Formula; Space group; Case; Method; Remark; Result
cubic LiH; Fm-3m; -; GW (G0W0 from PBE); -; computed energy gap 4.8 eV
tetragonal ordered Cd0.5Zn0.5Te; P-4m2; neutral Zn-site vacancy (V_{Zn}), pure-element reservoirs, 32-atom supercell; DFT-PBEsol; -; defect formation enthalpy ΔHf 2.3 eV
monoclinic ordered Hf0.5Zr0.5S2; C2/m; nanosheet, 2-layer; DFT (LDA); -; ionization energy 6.6 eV
SnSi2Ge3; P3m1; -; DFT-PBEsol; -; bulk modulus B0 69 GPa
orthorhombic MoGeSi; Fdd2; (010) face, 11.0 Å thick film; DFT-r2SCAN; -; surface energy σ 1.5 J/m^2
Al4InP3Sb2; Cm; -; DFT-PBEsol; -; computed energy gap 0.8 eV
cubic GeTiO4; F-43m; -; DFT-PBEsol; -; cell length a 8.161 Å
H4CdZnO4; P2/m; -; MACE-MPA-0+D3(BJ) (machine-learned potential); -; atomic volume 9 Å3/atom
tetragonal TaAs; I4_1md; (100) face, 3.5 Å thick film; DFT-PBE; -; electron affinity (EA) 4.8 eV
cubic Pt; Fm-3m; neutral interstitial H (H_{i}), 27-atom simulation cell; PW91; doubtful; near-Fermi-level density of states (DOS, window half-width ≈ 0.4 eV) 1.430 states/eV per atom
BeO; P42/mnm; (001) surface, 12.1 Å film; HSEsol; -; ionization energy 8.3 eV
orthorhombic CdHg2ZnS4; Amm2; neutral interstitial Li (Li_{i}), 32-atom simulation cell; DFT-PBEsol; -; "computed widest band gap in the vicinity of the Fermi level 0.323 eV; computed energy gap between occupied and unoccupied states 0.000 eV"